Computed values

- La3Ni5HfO14 (P321): PBE+U average volume per atom 13.4 Å³/atom
- SnCu3Ag3Sb (Pmm2), under 16 GPa pressure: PBEsol average volume per atom 14.7 Å³/atom